r2SCAN+rVV10//rev-vdW-DF2 gives SiH3CH3 adsorbed on Si-terminated C54-TiSi2(111) precovered with 8.8 Si per nm² (1.36 nm² cell) (remark: the same calculation in rev-vdW-DF2 missed its lab check on clean surfaces; it binds differently on the clean surface) a weakening of adsorption relative to the clean surface (positive if weaker) of 0.17 eV.
r2SCAN+rVV10 gives HCl-covered Ge(110):H (one H atop each top-layer Ge atom, 4.4 adsorbed HCl per nm²) (in-plane supercell area: 1.36 nm2) (remark: a rebuilt layer, which a real surface needn't reach; from a provisional projection) an average ICOHP of the intact Ge–Ge back bonds before surface modification, for a lifted surface Ge that binds 2 added Cl of -5.32 eV and an average ICOHP of the intact back bonds to Ge after modification, for a lifted surface Ge atom bonded to 2 added Cl of -5.34 eV.
RPBE at r2SCAN's lattice gives a complex of a Si antisite on the C site and a Ti substitutional on Si in 4H-carborundum (4H, q = 0, point group C3v) an average distance between the defect Si atom and 3 neighboring Si atoms of 2.182 Å.
PBEsol on HSE06 geometries gives Sb on Ge's site next to a vacancy of Ge in rutile GeO2 (P42/mnm) (charge -2, spin 1/2, about C1 symmetry, nucleus: Sb with 6 O at 1.86 to 2.04 Å, part of the defect, 4.44 Å from the atom with the most spin) a spin density integrated over the atom's Voronoi cell of 0.000 electrons.